Au2Ti6N5 in R-3m, (10-113) surface, slab: large / r2SCAN / ΔE_F* (r2SCAN): -2.14 eV